Simulation summary

1. Ag5LaTe4 (space group Immm, orthorhombic): r2SCAN+rVV10 energy of formation -0.46 eV/atom
2. antiperovskite SnSr3O (space group Pm-3m, cubic): r2SCAN+rVV10 energy of formation -1.74 eV/atom
3. Co4Zr2P3 (space group P-62m, hexagonal): r2SCAN energy of formation -0.99 eV/atom
4. MnHfSb (space group Pnma, orthorhombic): r2SCAN energy of formation -0.37 eV/atom
5. CrUB4 (space group Pbam, orthorhombic): r2SCAN energy of formation -0.57 eV/atom
6. Re3Te8Cl3 (space group P21212): r2SCAN+rVV10 energy of formation -0.36 eV/atom
7. IrRhFeMg (space group F-43m, cubic): r2SCAN energy of formation -0.34 eV/atom
8. Ir2Ac4S (space group R-3m, rhombohedral): r2SCAN+rVV10 energy of formation -1.13 eV/atom
9. Ni2Pr7Si5 (space group Pnma, orthorhombic): r2SCAN energy of formation -0.71 eV/atom
10. PdIn4Ga (space group I41/amd): r2SCAN energy of formation -0.26 eV/atom
11. Ni6Ti2Zr (space group P-1, triclinic): r2SCAN energy of formation -0.35 eV/atom
12. CuPr2O4 (space group Cmce, orthorhombic): r2SCAN energy of formation -2.75 eV/atom
13. C10H12Cl2N2 (space group P21/c): r2SCAN+rVV10 energy of formation -0.23 eV/atom
14. Pd6Te (space group R-3m, rhombohedral): r2SCAN energy of formation -0.14 eV/atom
15. AuIrY2C (space group P4/mmm, tetragonal): r2SCAN energy of formation -0.81 eV/atom
16. AlGa2La (space group Amm2, orthorhombic): r2SCAN energy of formation -0.60 eV/atom
17. Ga2ZnBa2 (space group C2/m, monoclinic): r2SCAN energy of formation -0.40 eV/atom
18. PtIr3La2Si4 (space group P-4m2, tetragonal): r2SCAN energy of formation -1.09 eV/atom
19. CoZrSi3 (space group Cmmm, orthorhombic): r2SCAN energy of formation -0.62 eV/atom
20. Bi2CaSr3 (space group Ibam, orthorhombic): r2SCAN+rVV10 energy of formation -0.92 eV/atom
21. Ga2In2Sr3 (space group C2/m, monoclinic): r2SCAN energy of formation -0.56 eV/atom
22. AuLa2 (space group Cmc2_1, orthorhombic): r2SCAN energy of formation -0.60 eV/atom
23. Al3InIr2Ca2 (space group Cm, monoclinic): r2SCAN energy of formation -0.70 eV/atom
24. RuAgSr2O6 (space group R3, rhombohedral): r2SCAN energy of formation -1.73 eV/atom
25. ZrP2 (space group I4/mcm, tetragonal): r2SCAN energy of formation -1.10 eV/atom
26. Mg2B (space group R3m): r2SCAN energy of formation -0.07 eV/atom
27. Ir6CrMo (space group P4/mmm, tetragonal): r2SCAN energy of formation -0.29 eV/atom
28. RhLi3O3 (space group R-3, rhombohedral): r2SCAN energy of formation -1.63 eV/atom
29. Cs4EuCl6 (space group R-3c): r2SCAN+rVV10 energy of formation -2.47 eV/atom
30. Gd4Si2O7Se3 (space group I4_1/amd, tetragonal): r2SCAN energy of formation -3.06 eV/atom
31. Sc2MgZn16 (space group R3m): r2SCAN energy of formation -0.21 eV/atom
32. Ga6Sc2Ca (space group P6/mmm, hexagonal): r2SCAN energy of formation -0.56 eV/atom